DFT results

Within hybrid DFT (HSE06), BaMn2Bi2 [I4/mmm] is found to have a theoretical E_g (direct) of 0.90 eV. Within hybrid DFT (HSE06), In4SbAs3 [Pmn21] is found to have a theoretical E_g (direct) of 0.31 eV, a theoretical E_gap with SO coupling of 0.16 eV, a crystallographic density D_x of 5.57 g/cm^3 and a formation energy with respect to competing phases of 18 meV/atom. Within DFT (r2SCAN), a (11-20)-oriented surface of Al35P36H3 [No. 156] is found to have a surface energy γ of 0.93 J/m2. Within DFT (r2SCAN), Pd9B2 [No. 162] is found to have a cell volume per atom of 13.7 Å^3/atom. A (100)-oriented surface of ordered Zr0.5Ti2.5N2 [No. 12] was studied in DFT (r2SCAN) (remark: on the Ti2N side of (100), with the saddle 0.71 eV below the gas), where its energy barrier for dissociating gaseous H2O on the surface (r²SCAN) equals 0.00 eV. Within r²SCAN+rVV10, the (101) surface of Ba2Ga [Pnma] is found to have a surface energy γ of 0.51 J/m2. Within r²SCAN+rVV10, Rh2AlS4 [No. 12] is found to have a magnetic moment per atom of 0.00 μ_B/atom. Within the study of adsorption in HSE06+D4 (starting from r²SCAN's structures), a (0001)-oriented surface of Zn12Ir3Ru [No. 187] (remark: on one of two sides that nearly tie) is found to have an E_ads of CH3 (HSE06+D4) of 0.61 eV and a HSE06-D4 adsorption energy of C relative to that of CH3 of 3.04 eV. Within r²SCAN+rVV10, a (110)-oriented surface of V2Mg3O8 [No. 64] is found to have a surface energy γ of 1.21 J/m2. Ca7H12F2 [No. 12] was studied in hybrid DFT (HSE06), where its theoretical E_g (direct) equals 2.95 eV. The (001) surface of Hf4Ta12InSe7 [P4mm] was studied in r²SCAN+rVV10, where its surface energy γ equals 0.34 J/m2. TaO2 [No. 88] was studied in DFT (r2SCAN), where its formation enthalpy equals -2.85 eV per atom. Ge4Se7F2 [No. 5] was studied in G0W0@r²SCAN, where its theoretical G₀W₀ quasiparticle band gap equals 2.97 eV. Within DFT (PBEsol), Pd3Pb [Pm-3m] is found to have a crystallographic density D_x of 13.29 g/cm^3 and a N(E_F) of 0.20 per eV per atom. Experiment gives Pd3Pb (Pm-3m) a density of 13.32 g/cm³ (zvyagintsevite). Within DFT (r2SCAN), AlCuYLi [No. 216] is found to have a magnetic moment per atom of 0.00 μ_B/atom. Li7Zn4InSi4S16 [P2] was studied in hybrid DFT (HSE06), where its theoretical E_g (direct) equals 1.61 eV. GeO2 [No. 141] was studied in hybrid DFT (HSE06), where its magnetic moment per atom equals 0.00 μ_B/atom. Within an optimally tuned hybrid (PBE-based), TaAg3Te2Se2 [No. 35] is found to have a tuned percentage of short-range HF exchange of 27.5 % and a ⟨r²⟩ − ⟨r⟩² of the Wannier function used for tuning of 3.34 Å². Within r²SCAN+rVV10, Mg6SbAsN2 [P4/mmm] is found to have a formation enthalpy of -0.85 eV per atom. Ni5Pa [No. 191] was studied in DFT (r2SCAN), where its modulus of rigidity (G) equals 79 GPa and its modulus of elasticity in tension equals 209 GPa. A (100)-oriented surface of TaMnMg4N6 [No. 8] was studied in DFT (r2SCAN) (remark: may be polar), where its surface energy γ equals 1.62 J/m2. Within DFT (r2SCAN), LaAsO4 [No. 141] is found to have a crystallographic density D_x of 5.13 g/cm^3, a formation energy with respect to competing phases of 15 meV/atom and a cohesive energy of 5.62 eV per atom. Within DFT (r2SCAN), LaSb3S6 [P21/c] is found to have a crystallographic density D_x of 4.50 g/cm^3, a formation energy with respect to competing phases of 14 meV/atom and a cohesive energy of 3.76 eV per atom. Within DFT (r2SCAN), KCr20S32 [Cm] is found to have an elongation of the equilibrium crystal habit of 1.51, an equilibrium crystal shape (ECS) flatness of 5.91, a percentage of total facet area from the dominant form in the equilibrium morphology of 77 % and a formation energy of a 5 nm nanoparticle of -0.933 eV per atom.